{"formula": "protonolysis reaction MoF6(g) + HCOOH(g) → Mo(HCOO)F5(g) + HF(g)", "xc": "ωB97X-D3(BJ)", "Mo-O distance (new bond in the first product) [Å]": 1.84, "Mo-O Mayer bond order (new bond in the first product)": 1.06, "Hirshfeld charge on the Mo in the first product [e]": 1.12, "H-F distance (new bond in the second product) [Å]": 0.93, "H-F Mayer bond order (new bond in the second product)": 0.97}
{"formula": "the gas-phase reaction MoOF4 + C6H5OH → MoO(OC6H5)F3 + HF", "case": "second reactant: a molecular model of a phenolic hydroxyl; surface modeled: an oxidised carbon mask, or a resist", "xc": "ωB97X-D3(BJ)", "Mo-O distance (new bond in the first product) [Å]": 1.85, "Mo-O Mayer bond order (new bond in the first product)": 1.00, "Hirshfeld charge on the Mo in the first product [e]": 1.06, "H-F distance (new bond in the second product) [Å]": 0.93, "H-F Mayer bond order (new bond in the second product)": 0.97}
{"formula": "first transition state in the aqueous cleavage of the Mo-O bond of MoO2(OH)-OMoO2OH (a cluster model of MoO3) by HF2⁻ with NH4⁺", "case": "3 further explicit waters, etchant at 1 mol/L, its parts already together, a path on which the metal first binds the new group; at this point: Mo-F forms and H transfer", "xc": "B3LYP-D4/C-PCM", "Mo-O distance (bond to the leaving group) [Å]": 1.877, "magnitude of the imaginary frequency [cm-1]": 63, "Mo-F distance (forming bond) [Å]": 2.667, "angle between the forming bond and the bond to the leaving group [degrees]": 73}
{"formula": "gaseous MoOF3", "xc": "PBE0-D3(BJ)", "Mo-O distance (centre to ligand) [Å]": 1.646, "Mo-F distance (centre to ligand) [Å]": 1.850, "intrinsic atomic orbital charge on the central Mo [e]": 1.93, "Bader charge on the central Mo [e]": 2.64}
{"formula": "gaseous MoO3", "xc": "PBE0-D3(BJ)", "Mo-O distance (centre to ligand) [Å]": 1.690, "intrinsic atomic orbital charge on the central Mo [e]": 1.71, "Bader charge on the central Mo [e]": 2.53}
{"formula": "gaseous MoOCl2⁻", "case": "doublet, anion of: dichlorooxomolybdenum", "xc": "ωB97X-D3(BJ)", "Mo-O distance [Å]": 1.659, "Mo-Cl distance (center to ligand) [Å]": 2.342, "Cl-Mo-Cl angle [degrees]": 122, "Cl-Mo-O angle [degrees]": 119}
{"formula": "gaseous MoOBr3", "xc": "PBE0-D3(BJ)", "Mo-O distance (centre to ligand) [Å]": 1.641, "Mo-Br distance (centre to ligand) [Å]": 2.392, "intrinsic atomic orbital charge on the central Mo [e]": 1.23, "Bader charge on the central Mo [e]": 1.99}